tetragonal GeS2 [I-42d], (100) in-plane biaxial strain of +2%, no out-of-plane cell relaxation / HSE06 (remark: doubtful) / hole mass (harmonic mean over directions) 0.706 m_e
rhombohedral Al6N5Sb [R3] / PBEsol / elastic constant C13 83.80 GPa / elastic constant C33 274.2 GPa / elastic constant C44 63.26 GPa / Poisson's ratio (Hill average) 0.284 / longitudinal speed of sound in a polycrystal 7.874 km/s / transverse speed of sound in a polycrystal 4.321 km/s
C26H12F6P2S4 [P-1] / HSE06+D3(BJ) / calculated smallest direct gap 1.705 eV
InScN2 [P-3m1] / r²SCAN+rVV10 / elastic constant C33 253.4 GPa / elastic constant C44 106.2 GPa / Poisson's ratio (Hill average) 0.325 / longitudinal speed of sound in a polycrystal 6.686 km/s / transverse speed of sound in a polycrystal 3.404 km/s / elastic Debye temperature 470.7 K
monoclinic CsK2TlCl4 [P2/m] / PBEsol / volume 33.3 Å³/atom
trigonal Hf3Ta2VN6 [P3m1] / r2SCAN (remark: doubtful) / volume 10.7 Å³/atom
Cs2MgCdP2 [P-4m2] / PBEsol / volume 28.4 Å³/atom
rhombohedral PdMnO2 [R-3m] / r2SCAN / magnetic moment 0.96 μB/atom
trigonal Ga4N2PAs [P3m1], ordered, space group P3m1, 20% unlike pairs / PBEsol / density of states within about 0.4 eV of the Fermi level 0.079 states/eV per atom / energy relative to the P3m1 order with 40% unlike pairs -18.47 meV/atom
monoclinic TiMoTaC3 [C2] / TPSS / calculated band gap 0.00 eV
rhombohedral Y3AlO6 [R3], external pressure of 3 GPa / AM05 / electron effective mass 0.61 m_e
monoclinic Ba2LuBiAu2Te6 [C2/m] / MVS / hole mass (harmonic mean over directions) 0.476 m_e
hexachlorobenzene (C6Cl6) / optB88-vdW / electron effective mass 0.80 m_e
trigonal La6Co2Ni [P-31m] / HSE06 / volume 32.4 Å³/atom
rhombohedral TlScF6 [R-3] / PBEsol / shear modulus (Hill average) 15.24 GPa / Young's modulus (Hill average) 26.37 GPa / elastic constant C11 25.49 GPa / elastic constant C12 -17.33 GPa / elastic constant C13 8.54 GPa
In2AsP [P4/mmm] / HSE06 / density of states within about 0.2 eV of the Fermi level 0.427 states/eV per atom
triclinic CuAs2O6 [P-1] / PBEsol / largest spin moment on one atom 0.570 μB
tetragonal Na3RhO4 [I4/mmm] / vdW-DF2 / density of states within about 0.2 eV of the Fermi level 0.550 states/eV per atom / spin polarisation near the Fermi level 94.85 % / largest spin moment on one atom 0.982 μB
Ba3GeO4 [P4/mmm] / r2SCAN / formation energy -2.19 eV/atom
trigonal Eu2O2Se [P-3m1], +4.5% [11-20] uniaxial strain / PBEsol+SOC / density of states within about 0.2 eV of the Fermi level 1.827 states/eV per atom / largest spin moment on one atom 6.069 μB / largest orbital moment on one atom, in size 0.939 μB
trigonal In4Ga2P5As [P3m1], +1.5% [1-100] uniaxial strain / r2SCAN / energy relative to the unstrained cell 1.638 meV/atom / uniaxial stress, positive in tension 1.465 GPa
orthorhombic Cr2WCo5 [Cmmm] / PBEsol+SOC (remark: doubtful) / magnetic moment 0.12 μB/atom
orthorhombic Fe3Co [Immm] / BEEF-vdW / calculated band gap 0.00 eV
C15 CaNi2 [Fd-3m] / PBEsol+DMFT / largest lasting moment of a d shell in the paramagnet 0.112 μB / largest instantaneous moment of a d shell 0.943 μB / mass enhancement of the quasiparticles 1.532